First-principles data

1. Pd8AuSe2 (Cm): r²SCAN E_f -0.12 eV/atom